{"compound": "ordered Cs1.5Na0.5Te", "space_group": "Ibam, no. 72", "method": "r²SCAN+rVV10", "electron density-of-states effective mass [m₀]": 0.30, "effective conduction band density of states (300 K) [cm⁻³]": 4.1e+18, "CB1–CB2 separation [eV]": 0.58, "hole eff. mass [m₀]": 2.2, "hole DOS effective mass [m₀]": 4.1, "effective density of states in the valence band at 300 K [cm⁻³]": 2.1e+20}
{"compound": "TlAg2GaF6", "space_group": "R-3, no. 148", "method": "r²SCAN", "electron density-of-states effective mass [m₀]": 0.78, "effective conduction band density of states (300 K) [cm⁻³]": 1.7e+19, "CB1–CB2 separation [eV]": 1.90, "hole eff. mass [m₀]": 34, "hole DOS effective mass [m₀]": 36, "effective density of states in the valence band at 300 K [cm⁻³]": 5.3e+21}
{"compound": "potassium tetraiodopalladate", "space_group": "I4/mmm, no. 139", "method": "r²SCAN+rVV10", "electron density-of-states effective mass [m₀]": 2.0, "effective conduction band density of states (300 K) [cm⁻³]": 7.1e+19, "CB1–CB2 separation [eV]": 3.92, "hole eff. mass [m₀]": 0.78, "hole DOS effective mass [m₀]": 1.1, "effective density of states in the valence band at 300 K [cm⁻³]": 2.8e+19}
{"compound": "Ra2Mn2OSe2F2", "space_group": "I4/mmm, no. 139", "method": "r²SCAN", "electron density-of-states effective mass [m₀]": 0.94, "effective conduction band density of states (300 K) [cm⁻³]": 2.3e+19, "spacing of the two lowest conduction bands in the spin channel of the CBM [eV]": 0.77, "hole eff. mass [m₀]": 1.9, "hole DOS effective mass [m₀]": 3.7, "effective density of states in the valence band at 300 K [cm⁻³]": 1.8e+20}
{"compound": "Fr2Ag2ZrTe4", "space_group": "C222, no. 21", "method": "r²SCAN+rVV10", "electron density-of-states effective mass [m₀]": 0.66, "effective conduction band density of states (300 K) [cm⁻³]": 1.3e+19, "CB1–CB2 separation [eV]": 0.49, "hole eff. mass [m₀]": 0.91, "hole DOS effective mass [m₀]": 0.97, "effective density of states in the valence band at 300 K [cm⁻³]": 2.4e+19}
{"compound": "AgPdPtF6", "space_group": "P42nm, no. 102", "method": "r²SCAN", "electron density-of-states effective mass [m₀]": 2.4, "effective conduction band density of states (300 K) [cm⁻³]": 9.4e+19, "spacing of the two lowest conduction bands in the spin channel of the CBM [eV]": 0.00, "exchange splitting between the conduction band minima of the two spin channels [eV]": 0.50, "hole eff. mass [m₀]": 2.2, "hole DOS effective mass [m₀]": 5.7}
{"compound": "KAsP2O8", "space_group": "R-3", "method": "r²SCAN", "electron density-of-states effective mass [m₀]": 1.2, "effective conduction band density of states (300 K) [cm⁻³]": 3.4e+19, "CB1–CB2 separation [eV]": 3.26, "hole eff. mass [m₀]": 3.3, "hole DOS effective mass [m₀]": 5.2, "effective density of states in the valence band at 300 K [cm⁻³]": 3e+20}
{"compound": "SrZrSi2O7", "space_group": "C2, no. 5", "method": "r²SCAN", "electron density-of-states effective mass [m₀]": 3.4, "effective conduction band density of states (300 K) [cm⁻³]": 1.6e+20, "CB1–CB2 separation [eV]": 0.12, "hole eff. mass [m₀]": 4.0, "hole DOS effective mass [m₀]": 4.5, "effective density of states in the valence band at 300 K [cm⁻³]": 2.4e+20}